First-principles data

formula	space group	system	method	strain-induced change in total energy [meV/atom]	mean in-plane normal stress in the tension-positive convention [GPa]
tungsten oxytetrachloride	I4, #79	+1% biaxial strain in the (001) plane	LDA	0.547	0.454